Computed values

r²SCAN+D3(BJ) run on Mo2 Se3 Te1 (space group P6̄m2), 15% unlike-species pairs, P3m1 ordering finished: ΔE relative to the P3m1 ordered structure (6% unlike pairs) = 1.184 meV/atom